According to HSE06, TaW2Mo (Imm2, no. 44) has a density of states within about 0.4 eV of the Fermi level of 0.330 states/eV per atom.
According to HSE06, the (100) surface of Na2ZnPH (P21/m) (6.0 Å film) has a calculated band gap of 1.4 eV.